Computed values

Calculations on RhIn₂ in No. 225 with RPA@r²SCAN yield a ΔEf of -0.34 eV atom⁻¹.
With GFN1-xTB (tight binding), we obtain for Ga₆As₅Sb in No. 25 a B0 of 57 GPa.